Calculated properties

Calculations on Sn-119 Mossbauer data on Mg2Rh4SnGe in P4/mmm, tetragonal with DFT (r2SCAN) yield a Sn Mössbauer isomer shift with respect to CaSnO3 or SnO2 of 1.22 mm/s, a ΔEQ(Sn) of 0.00 mm/s, an electric field gradient Vzz at Sn of 0.049 ×10²¹ V/m² and an EFG asymmetry (Sn) of 0.00. Calculations on K(O2)4 in P1, triclinic with r2SCAN+rVV10 yield a mean atoms-in-molecules (AIM) basin volume for K of 19.5 Å³ and a mean atoms-in-molecules (AIM) basin volume for O of 13.8 Å³. Calculations on C30H30Gd2N2O16 in P-1, triclinic with r2SCAN+rVV10 yield an elastic modulus c44 of 10.1 GPa, an elastic modulus c55 of 15.7 GPa, an elastic modulus c66 of 20.2 GPa, an elastic modulus c14 of -1.7 GPa, an elastic modulus c15 of -0.6 GPa and an elastic modulus c16 of -12.4 GPa. Calculations on Tl2AgCrCl6 in C2/m, monoclinic with r2SCAN+U+rVV10 yield an absolute local spin moment on Cr including SOC of 2.77 μB. Calculations on LaCoIr in C2/m, monoclinic with DFT (r2SCAN) yield a worst-axis resistivity scaling figure of merit ρ0 × λ of 35.7 ×10⁻¹⁶ Ω m². With DFT (r2SCAN), we obtain for TiNb4Mn5 in P4/mmm a free-carrier plasma energy without interband screening of 4.76 eV, a minimum Drude plasma frequency over polarization directions of 4.39 eV, an energy of the lowest plasmon mode of 11.05 eV, an opaque-surface solar absorptance α_sol of 40 %, a daylight transmission at 10 nm thickness of 8 % and an energy width ΔE of the hyperbolic window of 0.00 eV. Calculations on Na2Ce2USe6 in C2/m, monoclinic with r2SCAN+rVV10 yield an electron density-of-states effective mass of 7.0 m₀, an effective density of states in the conduction band at 300 K of 4.6e+20 cm^-3, a ΔE to next CB (same spin) of 0.11 eV, a separation between Ec↑ and Ec↓ of 0.75 eV, a hole density-of-states effective mass of 27 m₀ and a hole effective density of states (Nv) at 300 K of 3.6e+21 cm^-3. Calculations on Ba5Al2Se8 in Cmce, orthorhombic with r2SCAN+rVV10 shifted to the HSE06 gap yield a refractive index along the a axis at 589 nm of 2.45, a refractive index at 589 nm for light polarized along b of 2.42 and a refractive index n in the crystallographic c direction at λ = 589 nm of 2.44.